DFT results

According to SG4, Rb₃SeO₄H (space group No. 215) (on the lattice of Cs3SeO4H) (remark: without LO-TO splitting) has a highest-frequency Γ mode without LO–TO splitting of 798 cm⁻¹.

At the HSE06 level, NbTiMo4 (space group Cmmm) (remark: without LO-TO splitting) shows a highest-frequency Γ mode without LO–TO splitting of 284 cm⁻¹.

At the PBEsol level, HfCu₂P₂ (space group No. 164) (at 2 GPa) (remark: without LO-TO splitting) shows a highest-frequency Γ mode without LO–TO splitting of 364 cm⁻¹.

At the PBEsol level, YLa₃As₄ (space group No. 65) (on the lattice of La3YSb4) (remark: without LO-TO splitting) shows a highest-frequency Γ mode without LO–TO splitting of 149 cm⁻¹.

At the r2SCAN level, Cs3RbBr4 (space group Cmmm) (+2% uniaxial strain along [001]) (remark: without LO-TO splitting) shows a highest-frequency Γ mode without LO–TO splitting of 87 cm⁻¹.

According to SevenNet-l3i5 (machine-learned potential), LaPtGe₂Al (space group No. 107) (on the lattice of LaPtGe2Si) (remark: without LO-TO splitting) has a highest-frequency Γ mode without LO–TO splitting of 353 cm⁻¹.

At the MACE-MPA-0 (machine-learned potential) level, ZnRh₂Ru (space group No. 65) (remark: without LO-TO splitting) shows a highest-frequency Γ mode without LO–TO splitting of 204 cm⁻¹.

According to HSE06+D3(BJ), NiSe2 (space group P-3m1) (-2.4% biaxial strain in the (0001) plane) (remark: without LO-TO splitting) has a highest-frequency Γ mode without LO–TO splitting of 315 cm⁻¹.

At the optB88-vdW level, KIrTe2 (space group P-3m1) (remark: without LO-TO splitting) shows a highest-frequency Γ mode without LO–TO splitting of 179 cm⁻¹.

At the r2SCAN level, Mg2CdZn2Se5 (space group R3m) (remark: without LO-TO splitting) shows a highest-frequency Γ mode without LO–TO splitting of 329 cm⁻¹.

According to SOGGA, In2BiSbTe4 (space group P2/m) (remark: without LO-TO splitting) has a highest-frequency Γ mode without LO–TO splitting of 119 cm⁻¹.

According to PBEsol, RbPtO6Cl (space group P312) (-0.5% uniaxial strain along [0001]) (remark: without LO-TO splitting) has a highest-frequency Γ mode without LO–TO splitting of 727 cm⁻¹.

At the SevenNet-l3i5 (machine-learned potential) level, Al₂Hg₂ScBa (space group No. 164) (remark: without LO-TO splitting) shows a highest-frequency Γ mode without LO–TO splitting of 215 cm⁻¹.

According to HSE06, Zr2PdSb3 (space group P-4m2) (remark: without LO-TO splitting) has a highest-frequency Γ mode without LO–TO splitting of 197 cm⁻¹.

According to PBEsol, MoNa₃O₃F₃ (space group No. 146) (-3% biaxial strain in the (0001) plane) (remark: without LO-TO splitting) has a highest-frequency Γ mode without LO–TO splitting of 912 cm⁻¹.

According to HSEsol, ordered Ge₀.₆₂₅Si₀.₃₇₅ (space group No. 160) (remark: without LO-TO splitting) has a highest-frequency Γ mode without LO–TO splitting of 421 cm⁻¹.